{"compound": "Cd3Zn3S2Se4", "space_group": "P3m1", "system": "-1.6% uniaxial strain along [1-100]", "method": "r²SCAN", "lowest optical phonon at the zone centre (negative if imaginary) [cm⁻¹]": 24.02}
{"compound": "CdHg2ZnTeS3", "space_group": "Amm2", "system": "+4.5% shear strain between [010] and [001]", "method": "Stillinger-Weber (force field)", "lowest optical phonon at the zone centre (negative if imaginary) [cm⁻¹]": 60.04}
{"compound": "Sr2AlNbO6", "space_group": "#87", "method": "BEEF-vdW", "remark": "doubtful", "lowest optical phonon at the zone centre (negative if imaginary) [cm⁻¹]": 33.56}
{"compound": "Cs2AlCl5", "space_group": "#123", "method": "PET-MAD-S 1.6 (machine-learned potential)", "lowest optical phonon at the zone centre (negative if imaginary) [cm⁻¹]": -103.0}
{"compound": "C54 TiGe2", "system": "-2% biaxial strain in the (100) plane", "method": "GGA-PBEsol", "lowest optical phonon at the zone centre (negative if imaginary) [cm⁻¹]": 91.73}
{"compound": "YAl2", "space_group": "P6/mmm", "system": "-2% biaxial strain in the (0001) plane", "method": "r²SCAN", "lowest optical phonon at the zone centre (negative if imaginary) [cm⁻¹]": 157.7}
{"compound": "HfAuCd2", "space_group": "#216", "method": "GGA-PBEsol", "lowest optical phonon at the zone centre (negative if imaginary) [cm⁻¹]": 93.95}
{"compound": "BaSnS3", "space_group": "#167", "method": "GGA-PBEsol", "lowest optical phonon at the zone centre (negative if imaginary) [cm⁻¹]": -36.47}
{"compound": "YHfCu4Al2", "space_group": "#187", "method": "MACE-MPA-0 (machine-learned potential)", "lowest optical phonon at the zone centre (negative if imaginary) [cm⁻¹]": 83.14}
{"compound": "Gd2S3-type Sc2O3", "space_group": "#62", "experimental value": "Sc2O3 (Ia-3): electronic permittivity 3.96 (square of refractive index); Sc2O3 (cubic, Ia-3): refractive index 1.964", "method": "GGA-PBEsol", "lowest optical phonon at the zone centre (negative if imaginary) [cm⁻¹]": 94.79, "mean electronic relative permittivity": 5.686, "long-wavelength refractive index (mean over directions)": 2.385}
{"compound": "ordered GeS1.25Se0.75", "space_group": "#6", "system": "on the lattice of Pt4S5Se3", "method": "rVV10", "lowest optical phonon at the zone centre (negative if imaginary) [cm⁻¹]": 45.98}
{"compound": "Sr6SnPbNF", "space_group": "#216", "method": "SevenNet-0 (machine-learned potential)", "lowest optical phonon at the zone centre (negative if imaginary) [cm⁻¹]": 16.43}